Crystal; Symmetry; Case; Method; Result
monoclinic Ba2Mg2P3(10-1); C2/m; Mg-terminated, with BaP beneath; r2SCAN+rVV10; outer atoms move out from slab middle (Mg) -0.36 Å
orthorhombic Y2Cu2O5(100); Pna21; terminated by half a plane of O, with Cu, Y, half a plane of O and O beneath; r2SCAN; outer atoms move out from slab middle (O) -0.14 Å
monoclinic Ca2P2S6(011); P21/c; CaS-terminated, with 4 S beneath; r2SCAN; "outer atoms move out from slab middle (Ca) -0.60 Å; outer atoms move out from slab middle (S) 0.06 Å"
rhombohedral V3C2(01-12); R-3c; V-terminated, with C beneath; r2SCAN; outer atoms move out from slab middle (V) -0.20 Å
tetragonal Sc3Zn5(114); I4/mmm; Sc2Zn3-terminated, with ScZn2 beneath; r2SCAN; outer atoms move out from slab middle (Sc) 0.07 Å
tetragonal Mo3P (trimolybdenum phosphide); I-42m; (100) facet, Mo-terminated, with P (out of Mo2P), 2 Mo (out of Mo2P) and 2 Mo beneath; r2SCAN; outer atoms move out from slab middle (Mo) -0.25 Å
KCuAlF6; Pnma; (101) surface, ending in F over Cu and K; r2SCAN; outer atoms move out from slab middle (F) -0.03 Å
Yb2Sn; P63/mmc; (10-10) surface, ending in half a plane of Yb over YbSn; r2SCAN; outer atoms move out from slab middle (Yb) -0.35 Å
monoclinic Ag2HfTe3(100); C2/m; Ag-terminated, with Te beneath; r2SCAN+rVV10; outer atoms move out from slab middle (Ag) -0.32 Å
tetragonal Ru2Al3(101); I4/mmm; Ru-terminated, with Al beneath; r2SCAN; outer atoms move out from slab middle (Ru) -0.14 Å
tetragonal Mg2ZnMoN4(110); I-42m; terminated by half a plane of Mg, with N beneath; r2SCAN; outer atoms move out from slab middle (Mg) -0.51 Å
MgHfRhIr; F-43m; (100) surface, ending in half a plane of RhIr over MgHf; r2SCAN; "outer atoms move out from slab middle (Rh) -0.26 Å; outer atoms move out from slab middle (Ir) -0.24 Å"
MgIr2; P63/mmc; (10-10) surface, ending in Mg2Ir over 2 Ir; r2SCAN; "outer atoms move out from slab middle (Mg) -0.26 Å; outer atoms move out from slab middle (Ir) 0.00 Å"
monoclinic PrHo3S6(30-1); P21/m; S-terminated, with 2 S beneath; r2SCAN; outer atoms move out from slab middle (S) -0.13 Å
orthorhombic LiCa2InGe2(001); Pnma; LiCaGe-terminated, with In beneath; r2SCAN; "outer atoms move out from slab middle (Li) 0.05 Å; outer atoms move out from slab middle (Ge) 0.01 Å; outer atoms move out from slab middle (Ca) -0.12 Å"
rhombohedral K2Sn2O3(01-12); R-3m; terminated by half a plane of K2O, with Sn2O2 beneath; r2SCAN; "outer atoms move out from slab middle (K) -0.11 Å; outer atoms move out from slab middle (O) -0.11 Å"
orthorhombic MgB2C2(010); Pnnm; terminated by half a plane of Mg, with BC beneath; r2SCAN; outer atoms move out from slab middle (Mg) -0.23 Å
LuBiO3; Pnma; (001) surface, ending in 2 O over O; r2SCAN; outer atoms move out from slab middle (O) -0.16 Å
C15 HfZn2(110); Fd-3m; terminated by half a plane of Zn, with HfZn beneath; r2SCAN; outer atoms move out from slab middle (Zn) -0.12 Å
cubic ScFe4Al(100); F-43m; terminated by half a plane of Sc, with 2 Fe beneath; r2SCAN; outer atoms move out from slab middle (Sc) -0.09 Å
monoclinic LaY5S6(001); C2/m; terminated by half a plane of LaY2, with 3 S beneath; r2SCAN; "outer atoms move out from slab middle (La) -0.02 Å; outer atoms move out from slab middle (Y) -0.24 Å"
La3Ni; Pnma; (100) surface, ending in 2 La over Ni; r2SCAN; outer atoms move out from slab middle (La) -0.21 Å
orthorhombic Sr2YGaTe5(100); Cmc21; terminated by half a plane of Sr2YGaTe5, with Sr2YGaTe5 beneath; r2SCAN+rVV10; "outer atoms move out from slab middle (Sr) -0.24 Å; outer atoms move out from slab middle (Y) -0.40 Å; outer atoms move out from slab middle (Ga) -0.39 Å"
cubic Na (sodium); Im-3m; (100) facet, terminated by half a plane of Na, with Na beneath; r2SCAN; outer atoms move out from slab middle (Na) -0.23 Å